Computed values

| compound | system | functional | remark | shortest pseudocubic lattice parameter [Å] | intermediate pseudocubic lattice parameter [Å] | longest pseudocubic lattice parameter [Å] |
|---|---|---|---|---|---|---|
| P21/c-phase HfO2 with an uncompensated oxygen-vacancy concentration of 3.12% of oxygen sites | clamped to the polar phase's (111) plane at +2% biaxial strain, in its own lowest orientation, Hf32O62 cell | r²SCAN | not checked against measurements | 4.935 | 5.109 | 5.306 |
| Sc-doped m-Hf0.5Zr0.5O2 (P21/c), 6.25 cat% Sc, with 1.56% compensating O vacancies | clamped to the polar phase's (001) plane at +3% biaxial strain, in its own lowest orientation, one quasi-random Hf15Zr15Sc2O63 cell | PBEsol | not checked against measurements | 5.091 | 5.185 | 5.390 |
| non-polar orthorhombic (Pbcn) HfO2 with Ge on 18.8% of the cation sites | stress-free, one quasi-random Hf26Ge6O64 cell | r²SCAN | not checked against measurements | 4.828 | 5.122 | 5.627 |
| monoclinic Hf0.5Zr0.5O2 of space group P21/c doped with Y (3.12% of cation sites) and Ga (3.12% of cation sites), compensated by vacancies on 1.56% of O sites | stress-free, one quasi-random Hf15Zr15YGaO63 cell | HSE06 | not checked against measurements | 5.147 | 5.181 | 5.322 |